Formula	Symmetry	Theory	Remark	Magnetization M [μB per atom]
SrCa2P2	P-3m1	r2SCAN meta-GGA	-	0.00
Mn2PdB	Cmcm	DFT (PBEsol)	-	0.00
La5Sb3	P63/mcm	r2SCAN meta-GGA	the magnetic order is undecided	0.22
CaIr3B2	P6/mmm	r2SCAN meta-GGA	-	0.00
ordered Ba0.5Ca0.5Te2	P4/nbm	r2SCAN meta-GGA	-	0.00
Ni3Sb2Te2	Cm	DFT (PBEsol)	-	0.00
Ti4GeC2	Cmcm	r2SCAN meta-GGA	-	0.00
Sc(CH3PO3)F·H2O	P212121	r2SCAN meta-GGA	-	0.00